Computed values

Crystal & Space group & System & Functional & Remark & Result & experiment \\
\hline
SrCo2N2 & I4/mcm, tetragonal & - & MACE-MPA-0 (machine-learned potential) & - & atomic volume 15.4 Å³/atom & - \\
SrCaSi & F-43m & neutral Si vacancy, 24-atom cell, from the pure elements & MACE-MPA-0+D3(BJ) (machine-learned potential) & - & defect formation enthalpy ΔHf 2.09 eV & - \\
ZrTiNbN3 & I4mm, tetragonal & (110) slab, 4.4 Å thick film & DFT-r2SCAN & - & electron work function 2.63 eV & - \\
Li4ZnN2 & R-3m & (11-20) surface, 5.4 Å film & DFT-HSE06 & - & ionisation energy 4.38 eV & - \\
SrFeO6I & P312, trigonal & - & DFT-HSE06 & not the ground state & atomic volume 13.9 Å³/atom & - \\
CaNi3Sb2 & C2/m, monoclinic & (100) slab, 14.2 Å thick film & DFT-PBEsol & - & surface energy γ 1.13 J/m² & - \\
TiRhCu2 & I4/mmm, tetragonal & Ti-site Sc, 1 of 9 replaced & DFT-PBEsol & - & ΔE_sub -0.35 eV & - \\
alpha-quartz silica & P3_221, trigonal & Si-site Sn, 1 of 9 replaced & DFT-HSE06 & - & theoretical widest band gap in the vicinity of the Fermi level 6.156 eV; theoretical occupied-unoccupied gap 6.156 eV & undoped SiO2 (quartz, P3121): band gap 9.3 eV (single crystal, 298 K, indirect) \\
Rh7Pt & Fm-3m, cubic & Pt-site Ni, 1 of 4 replaced & DFT-r2SCAN & - & unit-cell parameter a 7.611 Å; average distance from the impurity site to the 12 nearest atoms 2.664 Å; relative variation of the volume per atom -0.964 % & - \\
NbV4Mn5 & P4/mmm, tetragonal & (101) slab, 11.3 Å thick film & DFT-HSE06 & doubtful: it includes the strain energy of another functional's geometry & surface energy γ 3.75 J/m² & - \\
In3Sn4 & I4/mmm & - & DFT-r2SCAN & - & DOS near EF (about ±0.4 eV) 0.473 states/eV per atom & - \\
Ag4TiTe4 & I-42m, tetragonal & Ti-site Sb, 1 of 4 replaced & DFT-r2SCAN & - & unit-cell parameter a 6.432 Å; cell parameter along the c axis 12.98 Å; average distance from the impurity site to the 4 nearest atoms 2.959 Å; relative variation of the volume per atom 1.445 % & - \\